DFT results

aluminum nitride, complex formed by substitutional Y on the Al site and a N vacancy, charge +1
functional: DFT-r2SCAN
remark: leaves out electrons in basins with no nucleus
q<sub>Bader</sub>(Al) averaged over 2 atoms 2.4 Å from the defect center: 1.85 e
Al Bader charge (one atom, 2.5 Å from the defect center): 2.07 e
q<sub>Bader</sub>(N) averaged over 3 atoms 2.6 Å from the defect center: -2.26 e
N Bader charge (one atom, 2.8 Å from the defect center): -2.39 e
q<sub>Bader</sub>(N) averaged over 4 atoms 3.2 Å from the defect center: -2.39 e
q<sub>Bader</sub>(Al) averaged over 2 atoms 3.3 Å from the defect center: 2.40 e